Calculated properties

Within PBEsol, the Ti5ZrN6(100) surface (#12) (6.4 Å thick) is found to have a density of states N(E) averaged over approximately E_F ± 0.2 eV of 0.367 states/eV per atom.
Within LDA, Cu3Au-type Zn3Mn (remark: not the ground state) is found to have a density of states N(E) averaged over approximately E_F ± 0.2 eV of 0.569 states/eV per atom, a mean magnitude of the group velocity on the Fermi surface of 5.158 10⁵ m/s, a spin polarization ratio near the Fermi energy of -34.75 % and a maximum atom-resolved spin moment of 3.151 Bohr magnetons. Measurements on Zn3Mn (α) find an ordered moment of 2.5 μB (for Mn, neutron diffraction).
A sheet of NbS2 (P-3m1) (3 layers) was studied in vdW-DF, where its density of states N(E) averaged over approximately E_F ± 0.2 eV equals 0.690 states/eV per atom.
the MoPt2-type Pt2V(001) surface (#71) (8.4 Å thick) was studied in r²SCAN+rVV10, where its density of states N(E) averaged over approximately E_F ± 0.2 eV equals 1.237 states/eV per atom.
A (100)-oriented film of AlIn6 (around 12 Å in thickness) was studied in r2SCAN, where its density of states N(E) averaged over approximately E_F ± 0.2 eV equals 0.451 states/eV per atom.
Within PBEsol, the Ag2Sr(110) surface (#74) (6.0 Å thick) is found to have a density of states N(E) averaged over approximately E_F ± 0.2 eV of 0.411 states/eV per atom.
A (111) film of In (about 10 Å thick) was studied in r2SCAN (remark: doubtful), where its density of states N(E) averaged over approximately E_F ± 0.2 eV equals 0.377 states/eV per atom.
the IrRe3(100) surface (#139) (3.9 Å thick) was studied in PBEsol, where its density of states N(E) averaged over approximately E_F ± 0.2 eV equals 1.395 states/eV per atom.
A (001)-oriented film of titanium carbide (≈13 Å thick, Ti → Zr substitution at the outermost Ti sites) was studied in PBEsol, where its density of states N(E) averaged over approximately E_F ± 0.2 eV equals 0.198 states/eV per atom.
Within PBE, the iridium(001) surface (15.3 Å thick) is found to have a density of states N(E) averaged over approximately E_F ± 0.2 eV of 1.050 states/eV per atom.
Within r2SCAN, the CoW(11-20) surface (#187) (5.4 Å thick) is found to have a density of states N(E) averaged over approximately E_F ± 0.2 eV of 0.975 states/eV per atom, a spin polarization ratio near the Fermi energy of 7.53 % and a maximum atom-resolved spin moment of 1.542 Bohr magnetons.
A nanosheet of TaHfTe4 (#10) (2-layer) was studied in r²SCAN+rVV10, where its density of states N(E) averaged over approximately E_F ± 0.2 eV equals 0.475 states/eV per atom.
the Sn4Ni3(001) surface (#12) (5.1 Å thick) was studied in PBE, where its density of states N(E) averaged over approximately E_F ± 0.2 eV equals 0.809 states/eV per atom.
The (001) surface of AuGa (Pnma) (6.3 Å film) was studied in PBEsol+D3 (remark: doubtful), where its density of states N(E) averaged over approximately E_F ± 0.2 eV equals 0.395 states/eV per atom.
The (11-20) surface of trigonal BaSi2 (P-3m1) (8.1 Å film) was studied in RPBE+D3, where its density of states N(E) averaged over approximately E_F ± 0.2 eV equals 0.387 states/eV per atom.
A (11-20)-oriented film of dicalcium nitride (around 9 Å in thickness) was studied in r2SCAN, where its density of states N(E) averaged over approximately E_F ± 0.2 eV equals 0.313 states/eV per atom.
Within PBE, the Co2Ru(0001) surface (#164) (12.5 Å thick) is found to have a density of states N(E) averaged over approximately E_F ± 0.2 eV of 1.544 states/eV per atom, a spin polarization ratio near the Fermi energy of -18.39 % and a maximum atom-resolved spin moment of 1.643 Bohr magnetons.
the ordered Hf0.5Ti0.5C(110) surface (#123) (6.7 Å thick) was studied in PBEsol, where its density of states N(E) averaged over approximately E_F ± 0.2 eV equals 0.207 states/eV per atom.
Within LDA, the α-molybdenum disilicide(001) surface (#139) (3.9 Å thick) is found to have a density of states N(E) averaged over approximately E_F ± 0.2 eV of 1.151 states/eV per atom.
the Hf2CO(10-10) surface (#166) (5.6 Å thick) was studied in r2SCAN, where its density of states N(E) averaged over approximately E_F ± 0.2 eV equals 0.400 states/eV per atom.
The (100) surface of MnP-type PdSi (Pnma) (5.5 Å film) was studied in r2SCAN (remark: doubtful), where its density of states N(E) averaged over approximately E_F ± 0.2 eV equals 0.391 states/eV per atom.
lanthanum monoxide (#225) was studied in LDA, where its density of states N(E) averaged over approximately E_F ± 0.2 eV equals 0.497 states/eV per atom and its mean magnitude of the group velocity on the Fermi surface equals 7.039 10⁵ m/s.
the anti-NiAs-type niobium nitride(10-10) surface (7.7 Å thick) was studied in PBE, where its density of states N(E) averaged over approximately E_F ± 0.2 eV equals 0.452 states/eV per atom.
Within PBE, a (001) film of TiSi2 (about 9 Å thick, with Ta for the outermost Ti) is found to have a density of states N(E) averaged over approximately E_F ± 0.2 eV of 0.667 states/eV per atom.